Formula	Space group	Functional	Lightness (L*)	CIELAB a*	CIE b*	Metric chroma C*ab
Y3Te2S	P-3m1	r2SCAN+rVV10	63	11	22	24